First-principles data

At the HSE06 defect levels and relaxation energies in a Poisson and trap-rate device model level, Sn–VO–Sr complex (threefold O site) in 5-nm-thick HfO2 on 2.6-nm-thick SiO2 shows a memory window ΔVth of 4.37 V, a base-10 logarithm of the retention time t_ret in s of 6.50 and a log10 erase time (s) of -0.699.